Calculated properties

tetragonal HgCd2Br3I3 in I-4m2, at a pressure of 2 GPa by PBE+D3(BJ) (remark: doubtful) => density of states within about 0.2 eV of the Fermi level 0.046 states/eV per atom
tetragonal Al4CuPd in P4/mmm by PBEsol => density of states within about 0.2 eV of the Fermi level 0.340 states/eV per atom